Computed values

We ran SOGGA on SnC in Imm2 and found that its density of electronic states g(E) within roughly 0.2 eV on either side of the Fermi level is 0.236 states/eV per atom.
We ran optPBE-vdW on Sc₅Rh₄Cu in P4/mmm, no. 123 (shear strain of +4.5% between the [100] and [001] directions) and found that its density of electronic states g(E) within roughly 0.2 eV on either side of the Fermi level is 0.455 states/eV per atom, its elastic strain energy is 5.459 meV/atom and its shear stress is 2.324 GPa.
We ran WC on TiNb₂Si₂C₅ in P3m1, no. 156 (using the ZrNb₂Si₂C₅ cell parameters) and found that its density of electronic states g(E) within roughly 0.2 eV on either side of the Fermi level is 0.411 states/eV per atom.
We ran LDA on Ta₇Ni in Im3̄m, no. 229 and found that its density of electronic states g(E) within roughly 0.2 eV on either side of the Fermi level is 0.964 states/eV per atom.
When Ru₂HfVN₄ in R3m, no. 160 is calculated with r²SCAN, the density of electronic states g(E) within roughly 0.2 eV on either side of the Fermi level is 0.317 states/eV per atom, the near-EF spin polarization is 99.87 % and the max. atomic spin moment ms is 1.381 μB.
When Ti₂Pd₃Au₄ in C2/m, no. 12 is calculated with r²SCAN+SOC, the density of electronic states g(E) within roughly 0.2 eV on either side of the Fermi level is 0.421 states/eV per atom.
When HgO in Pm3̄m, no. 221 is calculated with WC, the density of electronic states g(E) within roughly 0.2 eV on either side of the Fermi level is 0.485 states/eV per atom and the average vF is 1.839 10⁵ m/s.
We ran BEEF-vdW on Y₂PN₂ in I4/mmm, no. 139 (using the U₂PN₂ cell parameters) and found that its density of electronic states g(E) within roughly 0.2 eV on either side of the Fermi level is 0.884 states/eV per atom.